DFT results

| Formula | Case | Functional | Remark | Result |
|---|---|---|---|---|
| amorphous InGaZnO4 of low density (4.75 g/cm³) | Ga atom (bonded to 4 O; 2.37 Å from the defect) at interstitial H (charge -1; as a hydroxyl; nearest metals Ga at 2.4 Å, Zn at 2.7 Å, In at 2.7 Å, In at 2.9 Å and Ga at 2.9 Å) | LAK on r²SCAN geometries | such values missed their lab check; a learned potential made the glass; it may ionize in a larger cell; metals trap two of the electrons, and in HSE06 such forms are almost never as stable as charge +1 | nuclear quadrupole coupling constant C_Q of ⁷¹Ga -13.4 MHz |
| amorphous In-Ga-Zn oxide (In:Ga:Zn = 1:3:2) | Ga atom (neighbours O at 1.82, 1.83 and 1.83 Å; H at 1.69 Å; nearest metal Zn at 2.98 Å; 1.69 Å from the defect) at an O vacancy holding two H (charge +2; as one H on metal and a hydroxyl; the missing O was bonded to 2 In, 1 Ga and 1 Zn; nearest metals Ga at 1.7 Å, In at 2.2 Å, Zn at 2.6 Å, In at 2.7 Å and Ga at 3.7 Å) | LAK on r²SCAN geometries | such values missed their lab check; a learned potential made the glass | nuclear quadrupole coupling constant C_Q of ⁷¹Ga 16.2 MHz; η_Q 0.34 |
| amorphous-phase Ga2O3 | Ga atom (bonded to 5 O; 2.94 Å from the defect) at interstitial H (charge -1; as H on metal; nearest metals Ga at 1.5 Å, Ga at 2.9 Å, Ga at 2.9 Å, Ga at 3.0 Å and Ga at 3.3 Å) | HSE06 on r²SCAN geometries | such values missed their lab check; a learned potential made the glass; usually not the lowest form at this charge; the sign means little, as η is near 1 | nuclear quadrupole coupling constant C_Q of ⁷¹Ga -12.7 MHz |
| amorphous In-Ga-Zn oxide (In:Ga:Zn = 2:2:1) | Ga atom (bonded to 5 O; 3.84 Å from the defect) at interstitial H (charge -1; as H on metal; nearest metals Ga at 1.8 Å, Zn at 1.9 Å, In at 2.0 Å, Ga at 3.3 Å and Zn at 3.7 Å) | r2SCAN meta-GGA | such values missed their lab check; a learned potential made the glass; usually not the lowest form at this charge | nuclear quadrupole coupling constant C_Q of ⁷¹Ga -16.5 MHz; η_Q 0.81 |